Calculated properties

Task: estimate the RPBE result for a (10-11)-oriented NiAs-type cobalt monoantimonide surface.
Answer: adsorption energy of whole H2 in RPBE -0.06 eV

Task: estimate the RPBE result for a (102)-oriented RuSbAs surface (P2_12_12_1).
Answer: adsorption energy of whole H2 in RPBE -0.36 eV

Task: estimate the RPBE result for a (011)-oriented Co2NiGe3 surface (Pnma).
Answer: adsorption energy of whole H2 in RPBE -0.14 eV

Q: What does RPBE give for a (112)-oriented MoRe2As7 surface (I4/mmm)?
A: The adsorption energy of whole H2 in RPBE is -0.25 eV.